* tetragonal LaSc₅Al₄ (space group P4/mmm, #123): WC N(E) within ~0.2 eV of EF 0.589 states/eV per atom